Relaxed structures from a DFT study of interstitial H near the interface of Al2O3 on In-terminated InAs(001)

They can include metastable forms and reference structures, such as a clean host or a free molecule. Learned potentials proposed many of the starting structures, and made any amorphous part.

A periodic cell (Al62As40H3In48O104, net moment 1 μB), relaxed in r2SCAN:
257
Lattice="12.2171 0 0 0 12.2171 0 -0.1269 -0.2775 28.9809" pbc="T T T"
In 3.285 5.353 0.018
In 2.638 0.193 0.367
In 6.199 8.665 0.485
In 11.778 9.197 0.518
In 6.184 2.918 0.597
In 8.92 6.091 0.603
In 8.992 12.044 0.639
As 1.337 4.187 1.431
As 4.353 7.277 1.647
As 1.384 10.606 1.796
As 10.693 1.373 1.865
As 4.396 1.474 1.86
As 7.344 10.548 1.946
As 7.511 4.536 2.13
As 10.573 7.477 2.062
In 0.047 5.85 3.222
In 2.944 8.97 3.216
In 2.833 3.008 3.323
In 9.155 2.934 3.405
In 8.998 9.059 3.444
In 5.88 12.124 3.44
In 5.864 6.029 3.481
In 12.172 12.096 3.454
As 1.469 7.445 4.808
As 1.458 1.429 4.935
As 7.541 1.397 4.863
As 4.378 4.438 4.936
As 10.703 4.455 4.881
As 7.475 7.529 4.941
As 4.411 10.488 4.866
As 10.589 10.564 4.918
In 6.001 2.915 6.401
In 9.085 5.97 6.366
In 12.131 8.964 6.37
In 2.965 12.068 6.424
In 9.048 12.09 6.434
In 12.135 2.921 6.47
In 2.937 6.006 6.482
In 5.997 9.067 6.463
As 4.517 1.361 7.948
As 7.555 4.446 7.903
As 10.6 7.464 7.935
As 1.427 10.526 7.905
As 10.583 1.392 7.955
As 1.433 4.443 7.996
As 4.527 7.498 7.978
As 7.541 10.575 7.989
In 3.026 9.084 9.442
In 12.119 12.052 9.438
In 2.991 2.9 9.472
In 9.059 2.932 9.468
In 6.057 5.944 9.495
In 12.08 5.923 9.513
In 9.084 9.006 9.47
In 6.047 12.11 9.545
As 1.513 7.481 10.863
As 1.427 1.37 10.971
As 4.546 4.379 11.014
As 7.586 7.466 11.026
As 10.626 10.536 10.987
As 7.58 1.442 11.066
As 10.579 4.37 11.078
As 4.504 10.589 11.052
In 2.982 5.963 12.423
In 0.074 9.027 12.384
In 9.15 -0.107 12.527
In 6.025 8.984 12.53
In 2.964 -0.062 12.551
In 12.116 2.797 12.585
In 9.116 5.97 12.602
In 6.057 2.927 12.655
As 10.902 7.439 13.877
As 1.459 4.429 13.976
As 4.412 7.48 13.988
As 1.449 10.579 14.026
As 7.552 10.606 13.963
As 10.744 1.198 14.245
As 4.457 1.409 14.184
As 7.53 4.514 14.217
In 9.343 9.117 15.118
In 8.899 2.614 15.402
In 3.179 3.274 15.537
In 0.054 5.932 15.576
In 2.959 9.134 15.578
In 5.916 11.925 15.599
In 5.791 5.934 15.662
H 8.351 7.705 15.674
O 7.307 1.337 15.945
In 12.099 11.654 15.856
O 4.736 10.117 16.215
O 11.136 9.821 16.259
O 4.027 4.982 16.517
O 11.03 5.002 16.842
O 6.473 7.522 16.888
O 1.449 6.753 17.016
Al 5.252 8.729 17.202
O 1.428 0.061 17.293
O 3.862 7.678 17.28
O 8.634 9.695 17.337
O 2.342 2.661 17.364
O 9.022 2.627 17.48
Al 8.07 7.965 17.545
Al 3.085 6.09 17.576
O 9.853 7.585 17.604
O 1.837 9.627 17.551
Al 7.275 1.381 17.705
O 8.202 5.258 17.731
O 5.913 0.199 17.78
Al 9.866 5.835 17.756
Al 10.677 9.178 17.838
O 11.477 1.533 17.869
Al 0.96 1.629 17.974
Al 1.325 8.093 18.184
O 8.593 0.425 18.47
O 5.992 9.647 18.48
Al 1.986 11.107 18.487
O 6.715 2.831 18.637
Al 8.263 3.75 18.601
Al 8.796 10.938 18.555
Al 9.975 1.667 18.78
O 10.557 10.731 18.766
Al 5.276 11.207 18.814
O 11.981 8.489 18.939
Al 2.884 3.202 18.976
O 2.59 4.944 18.972
O 3.582 11.171 19.242
O 5.466 5.221 19.3
O 7.634 7.657 19.295
O 9.916 5.733 19.523
O 2.338 7.441 19.461
O 1.581 2.154 19.623
Al 5.736 3.619 19.884
Al 6.339 6.561 19.854
O 0.86 11.595 19.875
O 4.217 2.689 20.049
O 9.116 2.916 19.955
O 8.21 10.154 19.954
Al 6.699 9.179 20.141
Al 11.267 11.498 20.17
O 5.275 7.94 20.279
O 10.583 0.883 20.396
Al 1.914 5.792 20.437
O 0.156 6.191 20.395
O 11.484 3.368 20.493
Al 11.081 5.016 20.595
Al 11.689 7.883 20.611
Al 3.569 7.963 20.629
O 5.799 10.938 20.564
Al 9.026 6.599 20.837
Al 0.796 2.841 21.038
O 9.937 8.097 21.014
O 7.394 6.098 21.227
O 3.049 9.492 21.335
Al 4.129 10.914 21.268
Al 1.532 0.06 21.42
O 6.543 3.658 21.429
O 3.276 0.273 21.519
Al 10.018 2.307 21.462
O 1.682 4.276 21.546
O 3.153 6.499 21.528
Al 8.99 9.707 21.472
O 10.659 10.496 21.52
Al 4.275 1.784 21.676
O 5.962 1.157 21.85
O 10.018 5.435 21.941
O 7.389 8.786 21.89
O 0.409 8.324 21.984
O 0.794 1.474 22.131
Al 6.587 11.737 22.303
O 0.854 11.012 22.384
O 8.299 11.121 22.383
O 8.668 1.558 22.523
Al 7.115 2.453 22.583
Al 1.749 9.444 22.642
Al 6.988 5.183 22.678
O 5.079 10.959 22.843
O 3.671 2.805 22.932
O 10.927 2.979 22.968
Al 4.034 6.393 23.024
O 5.255 5.123 23.099
Al 11.475 10.818 23.076
O 4.894 7.853 23.204
Al 1.571 4.555 23.338
O 8.038 3.964 23.403
O 0.21 5.636 23.414
Al 6.595 8.157 23.358
O 10.855 0.229 23.51
Al 9 0.069 23.588
Al 10.678 5.038 23.575
Al 12.053 1.714 23.679
Al 0.097 7.516 23.759
O 2.714 10.445 23.85
O 7.329 6.587 23.922
O 1.845 8.174 23.896
Al 4.716 3.682 23.986
O 7.074 0.014 24.097
O 2.844 5.561 24.089
O 11.664 9.455 24.142
O 6.121 2.573 24.161
O 10.529 6.814 24.167
O 1.022 3.174 24.273
Al 4.157 11.253 24.278
O 6.611 9.201 24.83
O 4.456 0.56 25.081
Al 8.318 3.554 25.079
O 9.113 11.138 25.077
O 9.989 4.243 25.198
Al 2.654 9.174 25.171
O 0.639 0.934 25.256
Al 7.406 10.741 25.286
Al 6.366 1.175 25.354
O 4.472 4.511 25.613
Al 7.346 6.325 25.712
O 0.247 7.591 25.717
O 4.308 10.116 25.679
O 8.115 1.928 25.797
Al 3.379 5.959 25.773
O 3.583 7.744 25.843
Al 1.277 2.513 25.882
Al 10.485 7.032 25.883
Al 12.02 9.379 25.89
O 7.228 4.549 26.107
Al 5.252 8.479 26.074
O 1.48 10.133 26.184
O 6.455 11.759 26.449
O 5.926 6.928 26.451
O 8.787 6.971 26.472
O 10.411 8.736 26.537
O 11.467 10.992 26.491
Al 0.743 11.826 26.462
Al 4.023 1.336 26.621
O 5.585 2.179 26.746
O 2.761 2.43 26.69
Al 5.65 3.969 26.785
Al 10.818 4.091 26.781
Al 9.783 10.778 26.787
O 8.063 9.826 26.936
O 0.145 3.252 26.981
O 11.322 5.784 26.974
O 2.228 5.7 27.096
Al 5.023 10.962 27.086
Al 0.687 6.636 27.175
Al 8.701 1.647 27.476
O 9.36 0.039 27.638
H 7.427 10.163 27.582
O 3.904 -0.086 27.714
O 10.009 2.805 27.713
Al 8.956 8.402 27.661
O 5.476 9.391 27.713
O 0.97 0.47 28.013
H 9.246 4.964 28.167
O 5.059 4.239 28.419
O 0.701 7.756 28.446
O 9.872 9.816 28.65
O 7.607 1.508 28.84
In 11.912 2.111 28.766
O 7.928 7.65 28.894

A periodic cell (Al62As40H3In48O104, charge -1), relaxed in r2SCAN:
257
Lattice="12.2171 0 0 0 12.2171 0 -0.1269 -0.2775 28.9809" pbc="T T T"
In 3.264 5.339 0.01
O 8.233 8.059 0.014
In 2.677 0.25 0.326
In 12.003 9.096 0.523
In 6.215 3.021 0.638
In 9.095 6.146 0.611
In 9.271 11.861 0.618
H 6.563 9.882 1.269
As 1.366 4.126 1.423
As 4.424 7.242 1.578
As 4.444 1.507 1.85
As 1.5 10.633 1.79
As 10.744 1.341 1.904
As 7.618 4.599 2.123
As 10.752 7.43 2.099
As 7.52 10.674 2.126
In 3.053 8.996 3.181
In 2.861 2.988 3.331
In 0.149 5.763 3.281
In 9.185 2.923 3.398
In 5.896 0.001 3.501
In 5.912 6.017 3.458
In 9.095 8.941 3.455
In 0.012 12.058 3.461
As 1.558 7.455 4.779
As 1.486 1.414 4.947
As 7.585 1.435 4.909
As 4.407 4.443 4.922
As 10.728 4.427 4.901
As 4.465 10.506 4.876
As 10.625 10.534 4.914
As 7.499 7.507 4.955
In 6.01 2.934 6.419
In 9.109 5.945 6.376
In 12.18 8.936 6.351
In 2.99 12.059 6.435
In 9.088 12.075 6.43
In 12.157 2.901 6.482
In 2.976 6.014 6.477
In 6.037 9.076 6.468
As 7.561 4.454 7.922
As 10.621 7.46 7.921
As 1.436 10.52 7.902
As 4.523 1.37 7.952
As 10.598 1.385 7.967
As 1.455 4.448 7.981
As 4.554 7.506 7.982
As 7.564 10.584 7.994
In 3.026 9.078 9.436
In 12.133 12.044 9.437
In 2.983 2.897 9.466
In 9.06 2.928 9.467
In 6.06 5.946 9.511
In 12.08 5.908 9.494
In 9.09 8.987 9.452
In 6.046 12.112 9.534
As 1.499 7.471 10.85
As 1.417 1.377 10.975
As 4.533 4.37 11.011
As 7.587 7.472 11.028
As 10.614 10.534 10.963
As 4.489 10.601 11.037
As 7.562 1.453 11.057
As 10.568 4.38 11.076
In 2.956 5.945 12.405
In 0.032 9.005 12.352
In 2.967 -0.04 12.547
In 6.014 9.002 12.5
In 9.117 12.094 12.485
In 12.09 2.799 12.571
In 9.101 5.972 12.609
In 6.022 2.913 12.657
As 4.389 7.492 13.931
As 10.833 7.493 13.893
As 7.494 10.646 13.939
As 1.433 4.42 13.973
As 1.416 10.574 13.966
As 10.659 1.218 14.207
As 4.462 1.379 14.218
As 7.474 4.531 14.211
In 9.216 9.14 15.145
In 8.774 2.582 15.367
In 3.188 3.28 15.511
In -0.002 5.939 15.52
In 2.929 9.134 15.502
In 5.739 5.987 15.643
H 8.238 7.706 15.675
In 12.008 11.65 15.71
In 5.888 11.868 15.706
O 7.197 1.322 16.009
O 4.718 10.087 16.144
O 10.998 9.881 16.265
O 4.007 4.997 16.514
O 10.89 5.115 16.765
O 6.367 7.539 16.947
O 1.378 6.703 16.992
O 1.175 0.075 17.225
O 3.754 7.695 17.184
Al 5.143 8.755 17.226
O 2.382 2.618 17.334
O 8.29 9.807 17.266
O 8.92 2.666 17.426
O 1.739 9.633 17.48
Al 3.021 6.083 17.557
O 9.736 7.724 17.611
Al 7.946 8.065 17.571
Al 9.785 5.948 17.737
Al 7.25 1.358 17.773
O 11.455 1.804 17.811
O 8.134 5.339 17.812
O 6.003 0.078 17.948
Al 0.923 1.687 17.915
Al 10.73 9.189 17.852
Al 1.329 8.075 18.119
Al 1.846 11.148 18.381
O 8.65 0.463 18.453
Al 8.658 10.955 18.521
Al 8.197 3.783 18.565
O 5.69 9.625 18.616
Al 9.969 1.761 18.708
O 6.707 2.791 18.738
O 10.419 10.665 18.799
O 2.603 4.884 18.949
O 11.993 8.46 18.91
O 3.409 11.482 18.944
Al 2.929 3.144 18.951
Al 5.087 11.241 18.989
O 2.378 7.37 19.343
O 7.565 7.709 19.32
O 5.51 5.133 19.442
O 9.996 5.885 19.483
O 1.591 2.128 19.584
O 9.186 3.053 19.864
Al 6.366 6.516 19.896
O 0.769 11.533 19.877
O 8.029 10.23 19.954
O 4.215 2.651 20.091
Al 5.784 3.545 20.05
Al 11.178 11.523 20.144
Al 6.565 9.168 20.188
O 10.595 0.945 20.311
O 0.209 6.182 20.343
Al 1.93 5.723 20.407
O 5.261 7.833 20.363
O 11.529 3.401 20.483
Al 11.108 5.046 20.534
Al 3.548 7.924 20.535
Al 11.637 7.832 20.558
Al 9.049 6.634 20.826
O 5.544 10.804 20.765
Al 0.825 2.804 21.012
O 9.893 8.172 20.958
O 2.976 9.433 21.231
O 7.446 6.1 21.263
Al 1.527 -0.049 21.401
Al 10.079 2.407 21.36
Al 8.927 9.749 21.424
O 1.708 4.236 21.547
O 3.092 6.519 21.499
O 10.604 10.547 21.521
O 3.282 0.101 21.629
Al 4.208 1.663 21.647
O 6.685 3.596 21.58
O 5.907 1.102 21.663
O 10.092 5.535 21.872
O 7.357 8.818 21.93
Al 4.081 10.67 21.915
O 0.304 8.288 21.957
O 0.816 1.413 22.084
Al 6.588 11.749 22.231
O 8.754 1.693 22.346
O 8.269 11.182 22.341
Al 1.663 9.344 22.506
O 0.849 10.945 22.462
Al 7.058 2.187 22.609
Al 7.069 5.148 22.711
O 3.813 2.726 22.939
O 10.962 2.988 22.93
O 5.268 5.188 22.988
Al 4.022 6.429 22.962
Al 11.423 10.778 23.09
O 4.825 7.938 23.173
O 5.357 10.941 23.167
Al 1.483 4.577 23.319
Al 8.976 0.217 23.438
O 0.119 5.623 23.39
Al 6.54 8.171 23.367
O 10.848 0.23 23.491
O 8.447 4.363 23.523
Al 12.067 1.711 23.63
Al 10.436 4.974 23.579
O 3.014 10.392 23.593
O 7.148 0.594 23.785
Al 0.013 7.44 23.776
O 1.817 8.208 23.82
Al 4.775 3.761 23.917
O 2.83 5.55 24.015
O 7.194 6.637 24.007
O 6.324 2.872 24.181
O 1.061 3.145 24.243
O 11.513 9.371 24.154
O 10.463 6.747 24.283
Al 4.256 11.319 24.439
O 6.593 9.108 24.94
O 8.944 11.362 24.942
O 4.476 0.693 25.038
Al 2.691 9.156 25.045
Al 8.346 3.647 25.124
O 0.665 0.895 25.185
Al 6.487 1.292 25.326
O 10.07 4.171 25.333
Al 7.508 10.492 25.537
O 4.538 4.596 25.554
Al 3.329 5.924 25.698
O 0.381 7.515 25.661
O 3.64 7.71 25.74
Al 1.317 2.463 25.845
Al 7.373 6.419 25.775
O 4.226 10.149 25.768
O 8.173 2.03 25.888
Al 12.01 9.274 25.881
Al 10.472 6.915 26.015
O 1.463 10.132 25.976
Al 5.226 8.514 26.097
O 7.256 4.654 26.159
O 6.448 11.743 26.216
O 11.414 10.932 26.366
Al 0.717 11.777 26.365
O 8.778 7.121 26.507
Al 9.737 11.187 26.534
Al 4.091 1.393 26.615
O 5.637 2.242 26.687
O 2.794 2.443 26.678
O 5.989 7.013 26.709
Al 5.68 4.02 26.763
Al 10.911 4.043 26.861
O 10.755 8.459 26.908
O 8.457 9.974 26.916
O 0.177 3.123 26.976
O 2.251 5.638 27.04
O 11.403 5.729 27.067
Al 5.124 10.983 27.135
Al 0.749 6.619 27.168
Al 8.741 1.803 27.596
O 4.042 -0.02 27.724
O 9.537 0.235 27.677
O 5.538 9.397 27.697
Al 9.158 8.608 27.78
O 0.996 0.364 27.922
O 10.06 2.922 27.929
H 9.116 5.084 28.088
O 5.09 4.301 28.39
O 0.974 7.661 28.491
O 7.547 1.584 28.814
In 11.977 2.032 28.798
In 6.075 7.656 28.811
O 10.064 9.781 28.95

A periodic cell (Al62As40H3In48O104, charge +1), relaxed in r2SCAN:
257
Lattice="12.2171 0 0 0 12.2171 0 -0.1269 -0.2775 28.9809" pbc="T T T"
In 3.288 5.435 0.028
O 10.219 9.973 0.01
In 2.654 0.182 0.39
In 6.171 2.881 0.519
In 9.001 6.085 0.546
In 6.341 8.668 0.529
In 12.008 8.975 0.544
In 9.323 11.758 0.665
As 1.407 4.145 1.44
As 4.468 7.262 1.655
As 1.49 10.534 1.818
As 10.766 1.301 1.915
As 4.437 1.444 1.87
As 7.592 4.45 2.025
As 7.439 10.553 1.977
As 10.666 7.353 2.085
In 3.045 8.913 3.235
In 2.885 2.974 3.338
In 0.105 5.742 3.256
In 9.181 2.878 3.4
In 5.95 5.925 3.435
In 9.072 8.982 3.411
In 5.935 12.096 3.444
In 0.039 12.006 3.479
As 1.526 7.389 4.799
As 1.512 1.379 4.94
As 7.582 1.36 4.88
As 4.441 4.397 4.936
As 10.735 4.372 4.893
As 7.531 7.455 4.904
As 4.48 10.446 4.874
As 10.635 10.495 4.916
In 6.04 2.875 6.414
In 9.123 5.916 6.354
In 12.18 8.901 6.361
In 6.053 8.992 6.443
In 3.011 12.014 6.422
In 9.091 12.03 6.428
In 12.166 2.844 6.476
In 2.987 5.962 6.478
As 4.54 1.323 7.943
As 7.584 4.418 7.904
As 10.629 7.417 7.92
As 1.452 10.483 7.892
As 10.598 1.346 7.961
As 1.457 4.4 7.975
As 4.558 7.463 7.978
As 7.563 10.526 7.973
In 3.04 9.047 9.436
In 9.1 8.956 9.45
In 12.14 12.006 9.427
In 3 2.857 9.459
In 9.074 2.9 9.468
In 6.076 5.907 9.499
In 12.099 5.873 9.498
In 6.062 12.067 9.53
As 1.513 7.441 10.843
As 1.427 1.341 10.964
As 7.569 1.424 11.043
As 4.546 4.337 10.996
As 7.597 7.44 11.018
As 10.625 10.502 10.955
As 4.498 10.573 11.037
As 10.578 4.354 11.079
In 0.04 8.969 12.35
In 2.977 5.921 12.399
In 6.036 8.981 12.505
In 9.124 12.067 12.475
In 2.976 -0.066 12.556
In 12.116 2.779 12.571
In 9.116 5.958 12.62
In 6.029 2.884 12.656
As 4.401 7.475 13.921
As 10.838 7.484 13.903
As 7.501 10.64 13.935
As 1.447 4.408 13.969
As 1.421 10.544 13.961
As 10.666 1.202 14.189
As 4.462 1.371 14.22
As 7.478 4.512 14.203
In 9.218 9.139 15.158
In 8.793 2.576 15.378
In 3.193 3.276 15.526
In 0.011 5.927 15.524
In 2.943 9.122 15.515
In 5.752 5.989 15.653
H 8.239 7.707 15.657
In 12.024 11.648 15.709
In 5.899 11.869 15.712
O 7.213 1.319 16.005
O 4.737 10.085 16.128
O 10.997 9.895 16.265
O 4.016 5.001 16.512
O 10.893 5.114 16.761
O 6.383 7.543 16.942
O 1.391 6.708 16.982
O 1.176 0.072 17.221
O 3.772 7.701 17.153
Al 5.162 8.763 17.224
O 2.38 2.615 17.342
O 8.294 9.814 17.279
O 8.928 2.67 17.43
O 1.743 9.63 17.475
Al 3.034 6.094 17.569
O 9.74 7.731 17.604
Al 7.952 8.073 17.59
Al 9.793 5.954 17.736
Al 7.25 1.367 17.773
O 11.452 1.79 17.819
O 8.142 5.346 17.812
O 5.995 0.09 17.937
Al 0.921 1.681 17.925
Al 10.73 9.201 17.857
Al 1.324 8.075 18.118
Al 1.845 11.145 18.384
O 8.643 0.47 18.463
Al 8.659 10.962 18.539
Al 8.206 3.79 18.569
O 5.691 9.633 18.621
Al 9.968 1.758 18.721
O 6.704 2.81 18.723
O 10.421 10.671 18.809
O 11.995 8.465 18.913
O 3.408 11.483 18.947
Al 2.925 3.143 18.959
O 2.606 4.884 18.952
Al 5.088 11.251 18.987
O 2.404 7.37 19.317
O 7.56 7.732 19.327
O 5.497 5.171 19.424
O 10.009 5.895 19.483
O 1.592 2.125 19.596
O 9.183 3.05 19.875
Al 6.367 6.538 19.909
O 0.77 11.539 19.88
Al 5.777 3.581 20.025
O 8.031 10.251 19.98
O 4.221 2.664 20.095
Al 6.566 9.187 20.206
Al 11.178 11.525 20.158
O 10.592 0.947 20.328
O 0.223 6.191 20.342
Al 1.94 5.722 20.415
O 5.263 7.853 20.391
O 11.531 3.403 20.495
Al 11.122 5.052 20.529
Al 3.547 7.941 20.528
Al 11.636 7.838 20.564
Al 9.064 6.637 20.835
O 5.546 10.826 20.765
Al 0.826 2.807 21.025
O 9.892 8.182 20.965
O 2.976 9.446 21.239
O 7.46 6.114 21.257
Al 1.527 -0.037 21.405
Al 10.076 2.408 21.374
Al 8.927 9.759 21.449
O 6.689 3.631 21.545
O 3.086 6.546 21.504
O 10.605 10.555 21.539
O 3.285 0.116 21.636
Al 4.214 1.678 21.649
O 1.72 4.236 21.558
O 5.917 1.111 21.696
O 10.113 5.542 21.874
Al 4.085 10.687 21.904
O 0.299 8.296 21.965
O 7.345 8.845 21.959
O 0.81 1.418 22.104
Al 6.599 11.754 22.258
O 8.745 1.69 22.377
O 8.279 11.188 22.39
Al 1.657 9.355 22.504
O 0.849 10.958 22.468
Al 7.069 2.236 22.559
Al 7.084 5.193 22.723
O 10.958 2.992 22.945
O 3.8 2.722 22.956
O 5.274 5.224 22.971
Al 4.023 6.466 22.964
Al 11.427 10.785 23.106
O 4.819 7.967 23.233
O 5.358 10.932 23.167
Al 1.505 4.576 23.334
O 0.143 5.623 23.393
Al 6.535 8.208 23.411
Al 8.965 0.222 23.495
O 10.836 0.228 23.537
O 8.456 4.37 23.522
Al 12.059 1.714 23.649
Al 10.478 4.981 23.572
O 3.008 10.416 23.62
Al 0.036 7.442 23.779
O 1.823 8.221 23.816
O 7.136 0.562 23.859
Al 4.746 3.811 23.892
O 2.852 5.562 24.024
O 7.232 6.668 23.991
O 6.301 2.911 24.111
O 11.53 9.389 24.182
O 1.051 3.153 24.27
O 10.497 6.752 24.284
Al 4.269 11.311 24.441
O 6.578 9.141 25.024
Al 2.693 9.163 25.048
O 8.925 11.369 25.027
O 4.642 0.639 25.119
Al 8.399 3.681 25.13
O 0.65 0.897 25.231
Al 6.449 1.477 25.231
O 10.109 4.176 25.344
O 4.526 4.578 25.541
Al 7.537 10.459 25.634
Al 3.378 5.952 25.712
O 0.423 7.518 25.677
Al 7.358 6.425 25.773
O 3.582 7.748 25.79
O 4.26 10.171 25.791
O 8.179 2.042 25.852
Al 1.3 2.469 25.869
Al 12.041 9.265 25.901
Al 10.489 6.903 26.013
O 1.493 10.145 26.013
O 7.285 4.645 26.154
Al 5.213 8.415 26.208
O 11.449 10.909 26.422
Al 0.733 11.782 26.413
O 8.79 7.118 26.49
Al 4.123 1.405 26.643
O 5.897 6.874 26.588
Al 9.78 11.149 26.582
O 6.521 11.717 26.617
O 5.643 2.314 26.67
O 2.786 2.394 26.668
Al 5.679 4.12 26.776
Al 10.9 4.048 26.899
O 10.78 8.435 26.926
O 0.164 3.108 27.031
O 8.488 9.953 26.997
O 2.296 5.62 27.055
O 11.432 5.723 27.067
Al 0.785 6.597 27.166
Al 4.98 10.906 27.232
H 6.933 0.031 27.38
Al 8.756 1.756 27.55
O 9.58 0.208 27.713
O 4.004 -0.004 27.767
Al 9.168 8.534 27.79
O 5.43 9.339 27.792
O 10.025 2.899 27.949
O 0.985 0.36 27.998
H 9.175 5.072 28.018
O 5.033 4.247 28.41
O 1.023 7.567 28.544
O 7.392 1.331 28.559
In 11.954 2.025 28.824
O 8.068 7.7 28.946
